Simulation summary

Crystal & System & Theory & Remark & Solute-induced change in the work of separation per solute atom in the Rice-Wang model, solute staying where cleavage leaves it (negative = embrittling) [eV] \\
\hline
Sn at the hcp Ru Σ13 (31-40)[0001] symmetric tilt boundary & A = 0.83 nm² per solute & PBEsol & only its sign in r2SCAN was checked against measurements & -1.35 \\